| Compound | Space group | System | Theory | Result |
|---|---|---|---|---|
| NbMo4Si | Amm2 | -1% uniaxial strain along [001] | PET-OMat-S (machine-learned potential) | lowest Γ-point phonon frequency excluding acoustic modes (imaginary reported as negative) 91.22 1/cm |
| Bi2OS2 | P4/nmm, #129 | [001], [100] shear strain component = +6.75% | r2SCAN+D3(BJ) | lowest Γ-point phonon frequency excluding acoustic modes (imaginary reported as negative) 22.95 1/cm |
| Pd3Cu2Ge | Cmmm, #65 | - | PET-MAD-S 1.6 (machine-learned potential) | lowest Γ-point phonon frequency excluding acoustic modes (imaginary reported as negative) 88.30 1/cm |
| TaPd2 | Immm, #71 | biaxially strained by +2.4% in the (001) plane | DFT-PBEsol | lowest Γ-point phonon frequency excluding acoustic modes (imaginary reported as negative) 108.2 1/cm |
| Cu2Ga2SO3 | Cm, #8 | - | DFT-r2SCAN | lowest Γ-point phonon frequency excluding acoustic modes (imaginary reported as negative) 70.60 1/cm |
| Ba3Al3Ge2SbO14 | P321, #150 | - | DFT-PBEsol | lowest Γ-point phonon frequency excluding acoustic modes (imaginary reported as negative) 81.81 1/cm; mean high-frequency relative permittivity 3.412; direction-averaged n(0) 1.847; refractive index difference n_e − n_o -0.002 |
| ZnTiO3 | P-1 | - | r2SCAN+D3(BJ) | lowest Γ-point phonon frequency excluding acoustic modes (imaginary reported as negative) 94.48 1/cm; mean high-frequency relative permittivity 3.776; direction-averaged n(0) 1.943 |
| Ag2In | Cmcm, #63 | biaxially strained by +1.5% in the (001) plane | SevenNet-0 (machine-learned potential) | lowest Γ-point phonon frequency excluding acoustic modes (imaginary reported as negative) 47.95 1/cm |